Formula	Space group	Method	Remark	Heat of formation [eV per atom]
La4AgZn2Al	C2, No. 5	BEEF-vdW	doubtful: it includes the strain energy of another functional's geometry	-0.31
PdCuAsSeS	Cmc2_1, No. 36	SevenNet-0 (machine-learned potential)	-	-0.31
MoSn2S2Se4	C2/m	r2SCAN+rVV10	-	-0.45
ZrSn3SSe7	P3m1, No. 156	r2SCAN+D3(BJ)	-	-0.74
RbCuFeTe2	I-4m2, No. 119	PBEsol	not the ground state	-0.29
Cu7Fe	I4/mmm, No. 139	PET-OMat-S (machine-learned potential)	-	0.10
CaCoF6	R-3m, No. 166	PBEsol	doubtful	-2.47
BaLaNiBiO6	Cm, No. 8	PBEsol	-	-2.02
La2CCl2	P-3m1, No. 164	MACE-MPA-0+D3(BJ) (machine-learned potential)	-	-1.56
CoPdAs	Pnma, No. 62	r2SCAN	-	-0.27
W2Ti2S5Se3	P3m1, No. 156	HSE06	doubtful: it includes the strain energy of another functional's geometry	-0.88
MnPt7Si2	I4/mmm, No. 139	WC	doubtful: it includes the strain energy of another functional's geometry	-0.56
cubic perovskite calcium ruthenium trioxide	-	r2SCAN+rVV10	-	-1.98
MgZn2Te3	Cm, No. 8	PBEsol	-	-0.52
CsRb2BiO4	I-42m, No. 121	r2SCAN	-	-1.39
BaMg2Au2	I4/mmm	SCAN	-	-0.81